Simulation summary

Calculations on Fe3Pt2Ni [C2/m] (at 6 GPa) with DFT-r2SCAN yield a DOS near E_F (about ±0.2 eV) of 0.544 states/eV per atom, a spin polarization near E_F of -49.45 % and a maximum local spin moment of 3.143 μB.

With revTPSS, we obtain for ZrNb2Mn [P4/mmm] (+3% uniaxial strain along [110]) a DOS near E_F (about ±0.2 eV) of 0.950 states/eV per atom and a mean Fermi velocity ⟨v_F⟩ of 3.581 10⁵ m/s.

Calculations on TiNb5NiPt [Pmm2, no. 25] with r2SCAN+rVV10 yield a DOS near E_F (about ±0.2 eV) of 0.763 states/eV per atom.

With r2SCAN+D4, we obtain for CaMg [Pnma, no. 62] a DOS near E_F (about ±0.2 eV) of 0.508 states/eV per atom.

With DFT-PBEsol, we obtain for MnRuSi4 [P4/mmm, no. 123] (in the unit cell of MnFeSi4) (remark: doubtful) a DOS near E_F (about ±0.2 eV) of 0.461 states/eV per atom.

With TM, we obtain for AgPtCuAl5 [P4mm] a DOS near E_F (about ±0.2 eV) of 0.299 states/eV per atom.

Calculations on La5InSe4 [I4/m, no. 87] (uniaxial [110] strain of -1%) with DFT-PBEsol yield a DOS near E_F (about ±0.2 eV) of 0.485 states/eV per atom, a ΔE vs. the undeformed cell of 0.736 meV per atom and a uniaxial stress (+ tensile, − compressive) of -0.796 GPa.

Calculations on Mo2RhCo [P4/mmm, no. 123] with DFT-HSE06 yield a DOS near E_F (about ±0.2 eV) of 0.414 states/eV per atom, a mean Fermi velocity ⟨v_F⟩ of 8.120 10⁵ m/s, a polycrystalline shear modulus in the Voigt-Reuss-Hill approximation of 165.9 GPa, a modulus of elasticity (Hill average) of 420.0 GPa, a C11 of 620.5 GPa and a C12 of 104.7 GPa.

Calculations on Mn6GaGe [P4/mmm, no. 123] (+2% (100) biaxial strain, out-of-plane dimension fixed) with HSEsol yield a DOS near E_F (about ±0.2 eV) of 0.354 states/eV per atom, a spin polarization near E_F of 16.86 %, a maximum local spin moment of 4.491 μB, a ΔE vs. the undeformed cell of 6.944 meV per atom and an average of the two in-plane principal stresses (tension taken as positive) of 3.328 GPa.

With mBEEF, we obtain for Cr3Co [Pm-3n] a DOS near E_F (about ±0.2 eV) of 0.908 states/eV per atom, a spin polarization near E_F of -0.82 % and a maximum local spin moment of 1.329 μB.

With DFT-PBEsol, we obtain for CrZr2NbN4 [C2/m, no. 12] a DOS near E_F (about ±0.2 eV) of 0.479 states/eV per atom, a spin polarization near E_F of 21.65 % and a maximum local spin moment of 2.144 μB.

With LDA (VWN), we obtain for Ti2Si [I4/mcm, no. 140] (in the unit cell of Ti2Ge) a DOS near E_F (about ±0.2 eV) of 0.624 states/eV per atom.